Calculated properties

formula; space group; case; theory; remark; result
C5H5 adsorbed on Mo(111); -; A = 1.2 nm²; rev-vdW-DF2; -; "work function of the adsorbate-covered surface at 3.3 per nm² 3.60 eV; mean Bader partial charge summed over each adsorbate, at 3.3 adsorbates per square nanometer -0.90 e; work function of the adsorbate-covered surface at 4.2 per nm² 3.68 eV; mean Bader partial charge summed over each adsorbate, at 4.2 adsorbates per square nanometer -0.68 e"
Al; No. 225; free-standing (110) slab, 0.42 nm thick,, 3-layer slab; RPBE on rescaled r²SCAN geometries; this method missed its lab check on elements' work functions; work function 4.18 eV
Al3Sc; Pm-3m; free-standing 1.84 nm thick (100) film, 9 atomic layers, both faces Al-terminated; PBEsol on rescaled r²SCAN geometries; this method missed its lab check on elements' work functions; work function 4.41 eV
PtAl; No. 198; free-standing (110) slab, 1.03 nm thick,, 18 atomic layers, Al termination on both faces, as-cut d12 = 0.65 Å to the mixed Al/Pt subsurface layer; PBEsol on rescaled r²SCAN geometries; this method missed its lab check on elements' work functions; work function 4.66 eV